Calculated properties

r²SCAN run on YTi₂Co₃ intermetallic in P4/mmm, vanadium atom occupying a Ti lattice site, substituted fraction x = 1/8 finished: density of states within about 0.4 eV of the Fermi energy = 0.508 states/eV per atom, degree of spin polarisation around EF = 45.34 %, total spin magnetic moment of the cell = 9.607 Bohr magnetons, maximum atom-resolved spin moment = 1.357 Bohr magnetons